Simulation summary

Q: What does hybrid DFT (HSE06) give for beta-silicon nitride?
A: The electron band mass is 0.48 mₑ.
Measurements on Si3N4 (amorphous) find an electron mass of 0.5 m_e (film, approximate value).

Q: What does SCAN+rVV10 give for triclinic PdSeICl in #2?
A: The electron band mass is 0.59 mₑ.